{"compound": "intermetallic Mg12PdIn3", "space_group": "P4/mmm", "system": "Pd_{In}^× (site 2 of 2), 32 atoms per supercell, pure elements as reference", "method": "rMS-RPBEl", "remark": "doubtful: it includes the strain energy of another functional's geometry", "defect formation energy [eV]": -0.90}
{"compound": "palladium platinum boride (PdPt5B4)", "space_group": "C2", "method": "DFT (r2SCAN)", "density [g/cm3]": 15.24, "average nearest-neighbor distance ⟨dNN⟩ [Å]": 2.152, "unit-cell parameter a [Å]": 8.859, "cell parameter along the b axis [Å]": 5.878, "unit-cell edge length c [Å]": 5.340, "β (conventional cell) [°]": 118.1}
{"compound": "zirconium tantalum silicide (Zr2Ta3Si4)", "space_group": "P2_1/c", "system": "V_{Ta}^× (14-fold site), 36 atoms per supercell, pure elements as reference", "method": "SevenNet-l3i5 (machine-learned potential)", "defect formation energy [eV]": 2.80}
{"compound": "tungsten telluride (WTe2)", "space_group": "Pnma", "method": "OFR2", "remark": "doubtful: it includes the strain energy of another functional's geometry", "formation enthalpy [eV atom⁻¹]": -0.13, "measured": "WTe2 (Pmn21): formation enthalpy -38 kJ/mol, or -0.131 eV/atom (single crystal, 298.15 K, fluorine combustion calorimetry)"}
{"compound": "C-type Yb2Si2O7", "method": "DFT-PBEsol", "density of states within about 0.4 eV of the Fermi energy [states/eV per atom]": 2.812}
{"compound": "ruthenium silicide (Ru2Si)", "space_group": "C2/m", "method": "HSEsol", "density of states within about 0.4 eV of the Fermi energy [states/eV per atom]": 0.451}
{"compound": "D019 MoIr3", "system": "Y_{Ir}, on 1 of 18 sublattice sites", "method": "DFT (LDA)", "density of states within about 0.4 eV of the Fermi energy [states/eV per atom]": 0.733}
{"compound": "zirconium tin oxide (Zr3SnO8)", "space_group": "I-42m", "method": "HSE12", "calculated energy band gap [eV]": 6.14}
{"compound": "V4Rh5", "space_group": "I4/mmm", "system": "(100) surface, 8.0 Å film", "method": "hybrid DFT (HSE06)", "calculated energy band gap [eV]": 0.00}
{"compound": "gold aluminum sulfide (AuAlS2)", "space_group": "P4_2/m", "system": "(101) face, film 12.5 angstroms in thickness", "method": "mTASK", "conduction band minimum below the vacuum level [eV]": 2.71}
{"compound": "Ga4N2PAs", "space_group": "Cm", "system": "(010) surface, 7.1 Å film", "method": "DFT (r2SCAN)", "conduction band minimum below the vacuum level [eV]": 4.22}
{"compound": "scandium zirconium tin carbide (ScZrSnC)", "space_group": "P-6m2", "system": "N_{C}, on 1 of 8 sublattice sites", "method": "DFT (LDA)", "remark": "doubtful: it includes the strain energy of another functional's geometry", "energy of substitution [eV]": -2.89}
{"compound": "hafnium bismuth antimonide (Hf4Bi3Sb5)", "space_group": "Fmm2", "method": "DFT (r2SCAN)", "remark": "doubtful", "density of states within about 0.4 eV of the Fermi energy [states/eV per atom]": 0.336}
{"compound": "HfMo3Se2Te6", "space_group": "P3m1", "system": "As_{Te} (site 5 of 6), on 1 of 24 sublattice sites", "method": "r2SCAN+rVV10", "density of states within about 0.4 eV of the Fermi energy [states/eV per atom]": 0.273}
{"compound": "strontium gallium nitride (Sr6Ga5N)", "space_group": "R-3c", "system": "V_{Sr}^×, supercell of 24 atoms", "method": "r2SCAN+D3(BJ)", "density of states within about 0.4 eV of the Fermi energy [states/eV per atom]": 0.345}
{"compound": "cubic BaF2", "space_group": "Fm-3m", "system": "Ca substituting for Ba, 1 in 8", "method": "DFT (r2SCAN)", "energy of substitution [eV]": 0.43}
{"compound": "K5PdO2Br", "space_group": "P4/mmm", "system": "K_{i}^×, 36 atoms per supercell, pure elements as reference", "method": "DFT (r2SCAN)", "defect formation energy [eV]": 0.91}
{"compound": "HoRh2B2C", "space_group": "I4/mmm", "system": "(100) surface, 3.7 Å film", "method": "DFT-PBEsol", "remark": "not the ground state", "surface energy γ [J/m²]": 2.00}
{"compound": "ε-In2S3", "method": "HSE12s", "calculated lowest direct band-gap energy E_dir [eV]": 1.793, "measured": "In2S3 (β, I41/amd): smallest direct gap 2.03 eV (300 K, optical)"}
{"compound": "PbCd2Se3", "space_group": "C2/c", "method": "HSE12", "calculated lowest direct band-gap energy E_dir [eV]": 1.576}
{"compound": "intermetallic TaRuPt2", "space_group": "P4/mmm", "system": "Mo_{Ta}, on 1 of 8 sublattice sites", "method": "vdW-DF3-opt1", "density of states within about 0.4 eV of the Fermi energy [states/eV per atom]": 0.594}
{"compound": "(10-10) intermetallic SrAu2AgZn2 surface", "space_group": "P-3m1", "system": "film 3.9 angstroms in thickness", "method": "hybrid DFT (HSE06)", "calculated energy band gap [eV]": 0.00}
{"compound": "strontium platinum antimonide (SrPtSb)", "space_group": "P-6m2", "method": "hybrid DFT (HSE06)", "remark": "doubtful: it includes the strain energy of another functional's geometry", "formation enthalpy [eV atom⁻¹]": -1.08}
{"compound": "intermetallic Ag4Cu3Al", "space_group": "R3m", "method": "DFT (r2SCAN)", "formation enthalpy [eV atom⁻¹]": 0.06}
{"compound": "(010) ordered Hf0.5Zr0.5N surface", "space_group": "C2/m", "system": "film 7.9 angstroms in thickness", "method": "DFT (r2SCAN)", "average nearest-neighbor distance ⟨dNN⟩ [Å]": 2.157, "z_max − z_min of the slab's atomic positions [Å]": 6.237, "min. internuclear distance [Å]": 2.052}
{"compound": "(100) ordered In0.5Ga0.5As surface", "space_group": "P-4m2", "system": "film 6.2 angstroms in thickness", "method": "r2SCAN+D3(BJ)-ATM", "conduction band minimum below the vacuum level [eV]": 4.59}
{"compound": "lithium scandium iridium antimonide (LiScIrSb)", "space_group": "F-43m", "system": "(110) face, film 4.5 angstroms in thickness", "method": "DFT (r2SCAN)", "average nearest-neighbor distance ⟨dNN⟩ [Å]": 2.570, "z_max − z_min of the slab's atomic positions [Å]": 5.260, "min. internuclear distance [Å]": 2.441}
{"compound": "(100) ThRh2B2C surface", "space_group": "I4/mmm", "system": "film 7.7 angstroms in thickness", "method": "DFT (r2SCAN)", "average nearest-neighbor distance ⟨dNN⟩ [Å]": 1.902, "z_max − z_min of the slab's atomic positions [Å]": 5.785, "min. internuclear distance [Å]": 1.477}
{"compound": "SnSe3", "space_group": "P21/m", "system": "(100) surface, 11.2 Å film", "method": "hybrid DFT (HSE06)", "remark": "doubtful: it includes the strain energy of another functional's geometry", "surface energy γ [J/m²]": 0.05}
{"compound": "barium silver telluride (BaAg2Te2)", "space_group": "Pnma", "system": "(010) face, film 4.6 angstroms in thickness", "method": "hybrid DFT (HSE06)", "valence band maximum below the vacuum level [eV]": 4.98}
{"compound": "Hf4C2SbAs", "space_group": "P-6m2", "system": "Ti_{Hf} (site 1 of 2), on 1 of 16 sublattice sites", "method": "WC", "density of states within about 0.4 eV of the Fermi energy [states/eV per atom]": 0.432}
{"compound": "ordered In0.25Ga0.75Se", "space_group": "P2/m", "system": "ultrathin sheet, 1-layer", "method": "DFT (LDA)", "remark": "doubtful", "valence band maximum below the vacuum level [eV]": 6.07}